DFT results

At the DD-r2SCAN level, Al_Ti in anatase TiO2 (I4_1/amd) (net spin 1 μB at charge 0 and 0 μB at charge -1) (remark: the same atoms are lower as another defect; the host itself traps this carrier about as well) shows a trap level Et − Ev (0/−) of 0.98 eV and a trap depth Ec − Et (0/−) of 2.99 eV.
According to HSE06, Mg on Zr's site next to N on O's site in monoclinic ZrO2 (P21/c) (charge +2, spin 1/2, on the O site with 3 Zr at a mean 2.09 Å, about C1 symmetry, nucleus: Zr with 7 O at 2.09 to 2.28 Å, 3.31 Å from the atom with the most spin) has a ⁹¹Zr quadrupole coupling constant CQ of -45.1 MHz, an EFG asymmetry parameter η of 0.47, a local spin population from Voronoi analysis of 0.011 electrons, a PAW-sphere s spin population of the atom of 0.002 electrons, a PAW-sphere p spin population of the atom of 0.001 electrons and a d contribution to the site's PAW-sphere spin magnetisation of 0.006 electrons.
At the r2SCAN+rVV10//rev-vdW-DF2 level, the reaction MoOCl4(g) + 7/3 SiH3CH3(g) → MoSi2(s) + 1/3 SiCl3CH3(g) + CO(g) + 3 H2(g) + CH4(g) + 3 HCl(g) (remark: this method missed its lab check, putting depositions too far uphill) shows a reaction energy (electronic) of 0.48 eV, a Gibbs reaction energy at 200 °C, all gases at 1 bar each of -2.62 eV, a Gibbs reaction energy at 300 °C, all gases at 1 bar each of -3.19 eV and a Gibbs reaction energy at 400 °C, all gases at 1 bar each of -3.76 eV.
At the r2SCAN level, Na_i in bixbyite In2O3 (charge +1) shows a Na–O distance to the 3 nearest O neighbors of 2.26 Å, a harmonic sodium–oxygen stretch constant for the 3 closest oxygen atoms of 2.2 eV/Å², a 4th to 6th shortest Na–O interatomic distance of 2.31 Å, a Na–O stretching force constant for the 4th to 6th nearest O atoms of 1.4 eV/Å², a Na–In distance to the 4 nearest In neighbors of 2.58 Å and a harmonic sodium–indium stretch constant for the 4 closest indium atoms of 4.6 eV/Å².